Calculated properties

vdW-DF3-opt2 predicts that wurtzite-stannite Cu2CdSiS4 has a formation energy of -0.6 eV/atom. PBE+D3 gives PrPt [Pnma, No. 62] a volume of 24 Å³/atom.